Simulation summary

ordered Si₀.₅Ge₀.₁₈₇₅Sn₀.₃₁₂₅ [P1, no. 1] was studied in B1WC, where its theoretical widest gap near the Fermi level equals 0.720 eV and its theoretical gap between filled and empty levels equals 0.720 eV.

Ag substituting for Cd in NiCdF6 [R-3] (1 in 4) was studied in r2SCANh (remark: doubtful), where its theoretical widest gap near the Fermi level equals 0.842 eV.